Li2TiO3 [Immm, orthorhombic] (applied [001]–[100] shear of +3.38%) was studied in DFT (PBEsol), where its minimum optical phonon frequency ω_min at the Γ point (imaginary modes negative) equals -173.8 cm^-1, its mean clamped-ion dielectric constant equals 5.441 and its mean long-wavelength refractive index equals 2.333.